DFT results

1. tetragonal Co1 Mn1 Se2 [P-4m2, tetragonal]: r2SCAN+rVV10 vibrational free energy (50 K) 27 meV/atom, vibrational free energy (100 K) 22 meV/atom, vibrational free energy (200 K) 0.0 meV/atom, vibrational free energy (298 K) -34 meV/atom, vibrational free energy (600 K) -179 meV/atom, vibrational free energy (1000 K) -432 meV/atom
2. rhombohedral Al1 Ba1 F6 [R-3m, rhombohedral]: r2SCAN vibrational free energy (50 K) 46 meV/atom, vibrational free energy (100 K) 43 meV/atom, vibrational free energy (200 K) 28 meV/atom, vibrational free energy (298 K) 4 meV/atom, vibrational free energy (600 K) -111 meV/atom, vibrational free energy (1000 K) -320 meV/atom
3. hexagonal Au1 Sn1 Y1 [P63mc, hexagonal]: r2SCAN vibrational free energy (50 K) 20 meV/atom, vibrational free energy (100 K) 14 meV/atom, vibrational free energy (200 K) -13 meV/atom, vibrational free energy (298 K) -51 meV/atom, vibrational free energy (600 K) -214 meV/atom, vibrational free energy (1000 K) -489 meV/atom
4. monoclinic Ag1 Ga1 S3 Zn1 [Cm, monoclinic]: r2SCAN vibrational free energy (50 K) 36 meV/atom, vibrational free energy (100 K) 32 meV/atom, vibrational free energy (200 K) 13 meV/atom, vibrational free energy (298 K) -17 meV/atom, vibrational free energy (600 K) -148 meV/atom, vibrational free energy (1000 K) -380 meV/atom